LiHgReO4 (F-43m) | r²SCAN | heat of formation -1.65 eV per atom
Cs2SiF6 (Fm-3m) | r2SCAN0 | heat of formation -3.52 eV per atom; vs experiment: formation enthalpy -2801 kJ/mol (298 K)
Rb2PdTe2 (Immm) | r²SCAN | heat of formation -0.95 eV per atom
TlCu3Se2 (C2/m) | r2SCAN+rVV10 | heat of formation -0.24 eV per atom
LiLaTc2O6 (Pmc21) | r²SCAN | heat of formation -2.30 eV per atom
FeRh2Zn (Fm-3m) | r²SCAN | heat of formation -0.40 eV per atom
Nd2GeS (I41/amd) | r2SCAN+rVV10 | heat of formation -1.74 eV per atom
Sr3Mn2O5(OH)2 (C2) | r2SCAN+U+rVV10 | heat of formation -2.39 eV per atom
FeAl3O6 (Pc) | r2SCAN+U | heat of formation -2.95 eV per atom
AsO2 (Pnma) | r2SCANh | heat of formation -1.24 eV per atom; vs experiment: As2O4 (phase not stated): formation enthalpy -734.8 kJ/mol, or -1.269 eV/atom (298 K)
ordered AgBiSe0.5S1.5 (R-3m) | r²SCAN | heat of formation -0.30 eV per atom
CaNiAl2 (Cmcm) | GGA-PBE | heat of formation -0.48 eV per atom
HfNI (R-3m) | r2SCAN+D3 | heat of formation -1.63 eV per atom
VO2F (Cc) | r²SCAN | heat of formation -2.59 eV per atom
KLi3Bi (P-3m1) | GGA-PBE | heat of formation -0.37 eV per atom
NaTlO2 (R-3m) | r2SCANh | heat of formation -1.19 eV per atom
YFe4Ge2 (Pnnm) | r²SCAN | heat of formation -0.30 eV per atom
Nd2O2Te (I4/mmm) | r²SCAN | heat of formation -3.19 eV per atom
Ba3Hf2SnO9 (Immm) | r²SCAN | heat of formation -3.27 eV per atom
CaPdSn2 (Cmcm) | r²SCAN | heat of formation -0.69 eV per atom
BaPb3 (R-3m) | r2SCAN+rVV10 | heat of formation -0.50 eV per atom; vs experiment: formation enthalpy -42 kcal/mol, or -0.455 eV/atom (298 K)
NbSiS2Br6 (P-1) | r2SCAN+rVV10 | heat of formation -0.94 eV per atom
ZnHfN2 (P2/m) | r²SCAN | heat of formation -1.10 eV per atom
Th3RhIr2P3 (I41md) | r²SCAN | heat of formation -1.42 eV per atom